First-principles data

a-SiO$_2$ (4.1 OH/nm²) after the reaction O-H* + Mo(NtBu)2(NMe2)2 → O-Mo(NtBu)2(NMe2)* + HNMe2, H2 adsorbed, 1.45 nm² cell by transition-state theory on ωB97M-V//r²SCAN+rVV10 (remark: not checked against measurements; one patch of a glass that a learned potential made; the slab has a lower form) -> lg(k$_{des}$/s⁻¹), molecular desorption, T = 150 °C 12.6, lg(k$_{des}$/s⁻¹), molecular desorption, T = 250 °C 12.6, lg(k$_{des}$/s⁻¹), molecular desorption, T = 350 °C 12.6, lg(k$_{des}$/s⁻¹), molecular desorption, T = 450 °C 12.5
clean (110) surface of tungsten, tetrakis(dimethylamido)hafnium adsorbed on a full inhibitor layer of (dimethylamino)trimethylsilane (bound by SiMe3(NMe2) → SiC5H14N* + ½ H2; 2.0 per nm²), 1.48 nm² cell by transition-state theory on optB88-vdW//r²SCAN+rVV10 (remark: not checked against measurements; with estimated vibrations) -> lg(k$_{des}$/s⁻¹), molecular desorption, T = 150 °C 9.8, lg(k$_{des}$/s⁻¹), molecular desorption, T = 250 °C 11.6, lg(k$_{des}$/s⁻¹), molecular desorption, T = 350 °C 12.8
β-Si3N4(0001) with 6.0 OH and 6.0 NH per nm², carrying the product of O-H* + MoCl5 → O-MoCl4* + HCl, H2 adsorbed, 1.50 nm² cell by transition-state theory on rev-vdW-DF2//r²SCAN+rVV10 (remark: not checked against measurements; the precursor's own reaction is doubtful; the slab has a lower form) -> lg(k$_{des}$/s⁻¹), molecular desorption, T = 150 °C 12.3, lg(k$_{des}$/s⁻¹), molecular desorption, T = 250 °C 12.2, lg(k$_{des}$/s⁻¹), molecular desorption, T = 350 °C 12.0, lg(k$_{des}$/s⁻¹), molecular desorption, T = 450 °C 12.0
clean (0001) surface of ruthenium, (cyclopentadienyl)tris(dimethylamido)hafnium adsorbed on a full inhibitor layer of methanesulfonic acid (bound by MeSO3H → CH3SO3* + ½ H2; 5.7 per nm²), less one molecule per cell,, 1.57 nm² cell by transition-state theory on r²SCAN+rVV10 (remark: not checked against measurements; with estimated vibrations) -> lg(k$_{des}$/s⁻¹), molecular desorption, T = 150 °C 11.9
amorphous Al$_2$O$_3$ surface bearing 7.2 OH groups per nm², MoCl5 adsorbed on a full inhibitor layer of butylphosphonic acid (bound by BuPO3H2 + OH* → PC4H10O3* + H2O; 5.4 per nm²), 1.11 nm² cell by transition-state theory on optB88-vdW//r²SCAN+rVV10 (remark: not checked against measurements; one patch of a glass that a learned potential made; the reference layer relaxed to a lower form; the slab has a lower form; with estimated vibrations) -> lg(k$_{des}$/s⁻¹), molecular desorption, T = 250 °C 11.2, lg(k$_{des}$/s⁻¹), molecular desorption, T = 400 °C 12.5, lg(k$_{des}$/s⁻¹), molecular desorption, T = 550 °C 13.2
bare TiN(100) slab, tricarbonyl(trimethylenemethane)ruthenium adsorbed on a full inhibitor layer of butyltrihydroxysilane (bound by Si(nBu)(OH)3 → SiC4H11O3* + ½ H2; 5.6 per nm²), less one molecule per cell,, 1.78 nm² cell by transition-state theory on rev-vdW-DF2//r²SCAN+rVV10 (remark: not checked against measurements; with estimated vibrations) -> lg(k$_{des}$/s⁻¹), molecular desorption, T = 150 °C 12.3